Simulation summary

[PBEsol on r2SCAN geometries] Ni2Si (Pnma), Cr on Ni's site, the lowest of the inequivalent sites (remark: not checked against measurements): Cr impurity formation energy, referenced to bulk Cr and bulk Ni = 1.13 eV
[optB86b-vdW on r2SCAN geometries] niobium disilicide (P6222), tin incorporated on the niobium sublattice (Sn_Nb), chemical potentials bounded by the elemental phases or spontaneous vacancy formation, competing compounds not considered (remark: not checked against measurements): defect formation energy of dissolved Sn, Nb-rich chemical potentials, bulk Sn reference = 5.07 eV, defect formation energy of dissolved Sn, Si-rich chemical potentials, bulk Sn reference = 3.47 eV
[r2SCAN] niobium diboride (P6/mmm), nickel incorporated on the niobium sublattice (Ni_Nb) (remark: not checked against measurements; the ideal crystal is unstable in this method): Ni impurity formation energy, referenced to bulk Ni and bulk Nb = 1.87 eV
[optB86b-vdW on r2SCAN geometries] palladium silicide (P-62m), sodium incorporated on the silicon sublattice (Na_Si), most favorable crystallographically distinct site, rich conditions limited only by the pure elements or spontaneous vacancies, no other intermetallics or compounds included (remark: not checked against measurements): defect formation energy of dissolved Na, Pd-rich chemical potentials, bulk Na reference = -0.08 eV, defect formation energy of dissolved Na, Si-rich chemical potentials, bulk Na reference = 1.95 eV
[RPBE on r2SCAN geometries] Ti2CN (I41/amd), Os on C's site, an ordered alloy (remark: not checked against measurements): Os impurity formation energy, referenced to bulk Os and diamond = 7.53 eV
[r2SCAN] ZrB2 (P6/mmm), interstitial Ti (remark: not checked against measurements; may not be converged with the cell's size): Ti defect formation energy (reference: elemental bulk Ti) = 10.96 eV
[PBEsol on r2SCAN geometries] extra W atom in PSG with P:Si = 1:8, defect charge +1, EF at mid-gap, mean over cells (lowest-energy site in each) (remark: not checked against measurements; the glass is a bond-switching model): E_sol vs. bulk W = 3.92 eV, solution energy relative to a free tungsten atom = -5.23 eV
[r2SCAN+rVV10 on r2SCAN geometries] extra nickel atom in sp² amorphous BN, defect charge +2, EF at mid-gap, mean over cells (lowest-energy site in each) (remark: not checked against measurements; the glass is a bond-switching model; the glass settled further in some cells): E_sol vs. bulk Ni = 2.48 eV, solution energy relative to a free nickel atom = -2.37 eV